First-principles data

r2SCAN predicts that the (001) surface plane of Ca3Al2Te2O12 (P1) has a surface energy σ of 1.18 J/m^2. r2SCAN gives the (001) surface plane of CrSi2 (I4/mmm) (non-spin-polarized) a surface energy σ of 2.62 J/m^2. r2SCAN gives the (100) surface plane of Na (P4_2/mnm) a surface energy σ of 0.25 J/m^2. In experiments on Na (Im-3m), the mean surface energy is 0.28 J/m². r2SCAN predicts that the (112) surface plane of Ba3HfO5 (I4/mcm) has a surface energy σ of 0.69 J/m^2. r2SCAN+U+rVV10 gives the (311) surface plane of Cu2O (C2/m) a surface energy σ of 0.83 J/m^2. r2SCAN predicts that the (110) surface plane of Si15BC16 (Cm) (remark: may be polar) has a surface energy σ of 2.65 J/m^2. r2SCAN predicts that the (001) surface plane of CeMgZr3N6 (Cmc2_1) (remark: may be polar) has a surface energy σ of 1.40 J/m^2. r2SCAN predicts that the (0001) surface plane of Hf2SnN MAX phase has a surface energy σ of 1.49 J/m^2.